Calculated properties

Q: What does LAK on r2SCAN geometries give for an O atom (bonded to 1 In, 1 Ga and 1 Zn; 2.86 Å from the defect) at an O vacancy holding one H (charge -1; as H on metal; the missing O was bonded to 1 In, 1 Ga and 2 Zn; nearest metals Ga at 1.7 Å, Zn at 1.9 Å, In at 2.4 Å, Zn at 2.5 Å and Ga at 3.5 Å) in amorphous InGaZnO$_{4}$ cooled from the melt at 3 K/ps (remark: such values missed their lab check; a learned potential made the glass; it may ionize in a larger cell; metals trap two of the electrons, and in HSE06 such forms are almost never as stable as charge +1)?
A: The electric quadrupole coupling constant C_Q of the O-17 nucleus is 4.50 MHz.